First-principles data

[PBE0-D3(BJ) on r2SCAN+rVV10 geometries] Nb2O5 in non-crystalline form, one He atom, at the migration bottleneck of one glass model, inside a ring with 7 Nb and 7 O members, centred 1.98 Å from the nearest atom before gas insertion, tightest contact 2.12 Å from guest He to host O (remark: not checked against measurements; a learned potential made the glass): gas permeation barrier, taken as the maximum insertion energy along the easiest path through the glass with respect to the free gas = 0.66 eV, migration energy Em (deepest site to the peak of the lowest-barrier path across the glass) = 0.70 eV
[r²SCAN] beta-Si3N4, antimony-on-silicon substitution, net magnetization 1 μB (q = -2), 0 μB (q = -3) (remark: it has rearranged away from the named sites; such energies were too low in their lab check): vertical defect-to-conduction-band transition energy, initial charge -3 = 1.90 eV, vertical emission energy for radiative capture of a hole by the defect in charge state -3 = 3.09 eV
[r²SCAN] In2NiCa (space group Cmcm), r2SCAN-relaxed structure, a < c < b: ballistic conductance per unit area across the (001) plane = 0.600 ×10¹⁵ S/m², ballistic conductance per unit area across the (100) plane = 0.519 ×10¹⁵ S/m², ballistic conductance per unit area across the (010) plane = 0.370 ×10¹⁵ S/m², ballistic conductance per unit area across the (110) plane = 0.507 ×10¹⁵ S/m², ballistic conductance per unit area across the (101) plane = 0.538 ×10¹⁵ S/m², ballistic conductance per unit area across the (011) plane = 0.556 ×10¹⁵ S/m²
[r2SCAN-D4//ωB97X-D3(BJ)] GaCl3 + CO dissociation channel of the isolated GaCl3(CO) molecule (remark: not checked against measurements): bond cleavage energy at 0 K = 0.36 eV
[PBE0-D3(BJ)//ωB97X-D3(BJ)] gaseous GaI, name: gallium monoiodide (remark: not checked against measurements; probably a little low, as the bonds to iodine come out too short): E(neutral) − E(anion) with both at the neutral equilibrium geometry = 0.39 eV, vertical detachment energy of the anion = 0.61 eV
[r²SCAN] amorphous In-Ga-Zn oxide (In:Ga:Zn = 3:2:1), O atom (bonded to 1 In and 2 Ga; 3.28 Å from the defect) at an O vacancy (charge +2; the missing O was bonded to 2 In and 1 Zn; nearest metals In at 2.3 Å, In at 2.6 Å, Zn at 2.8 Å, Ga at 2.9 Å and Ga at 3.4 Å) (remark: not checked against measurements; a learned potential made the glass; without the cell's charged background, about 0.2 eV higher per unit of positive charge; with the core hole its sign may differ): O 1s binding energy shift in the initial-state approximation, relative to the O mean in the pristine film = 0.67 eV, initial-state contribution to the O 1s binding energy shift, referenced to the same atom with no defect present = 0.21 eV
[r2SCAN+rVV10] NH2/NH3-terminated AlN(0001) (3:1, one adsorbate on each top Al atom), F atom (in C5HF6O2, which has no bond to the surface; bonded to C; one of 6 alike) of reacted hexafluoroacetylacetone (enol) (split into C5HF6O2 (with no bond to the surface) and H (on N)), surface coverage 1.00 nm⁻² (remark: the slab has an unscreened polarization field; other products may be lower): internuclear distance of the fluorine-carbon bond = 1.34 angstrom, z coordinate relative to the highest non-hydrogen atom of the slab without adsorbate = 3.1 angstrom
[r2SCAN+rVV10] ZnEt2 adsorbed on bare C54-TiSi2(001), coverage 0.64 per nm², intact (remark: the thin slab distorts; the surface is metastable, as it has a lower form): net QTAIM charge of the adsorbate = -0.46 e, Φ(with adsorbate) − Φ(without adsorbate) = -0.13 eV
[LDA] Si-doped antipolar orthorhombic Pbca Hf0.5Zr0.5O2 with 6.25% of the cation sites occupied by Si, epitaxial constraint: polar phase (111), biaxial strain -1%, orientation of lowest energy for this phase, 1 SQS, Hf15Zr15Si2O64 (remark: not checked against measurements): pseudocubic short-axis length = 4.946 angstrom, middle pseudocubic lattice parameter = 4.986 angstrom, largest of the three pseudocubic cell lengths = 5.155 angstrom
[LAK ΔSCF on r2SCAN geometries] am-InGaZnO4, O atom (of a hydroxyl; neighbours Zn at 2.07 Å (which has 5 O), Zn at 2.09 Å (5 O), In at 2.26 Å (7 O); H at 0.988 Å; 0.99 Å from the defect) at interstitial H (charge +1; as a hydroxyl; nearest metals Zn at 2.2 Å, Zn at 2.4 Å, Zn at 2.7 Å, In at 2.7 Å and In at 2.9 Å) (remark: a learned potential made the glass; without the cell's charged background, about 0.2 eV higher per unit of positive charge): O 1s core-level binding energy shift relative to the O average in the defect-free film = 0.85 eV
[r2SCAN+rVV10] monolayer GeSe in the SnS structure, nonpolar phase at the polar phase's lattice constants, under +1% biaxial strain (remark: not checked against measurements): total energy with respect to the polar structure = 604.09 meV per 4-atom cell
[optB88-vdW//r2SCAN+rVV10] bare (111) face of copper, reaction HBpin → B(pin)* + H* (HBpin = pinacolborane), 0.88 nm² supercell (remark: r2SCAN+rVV10 missed its lab check on barriers): activation energy from the adsorbed state = 0.64 eV, ETS relative to the separated reactants = 0.03 eV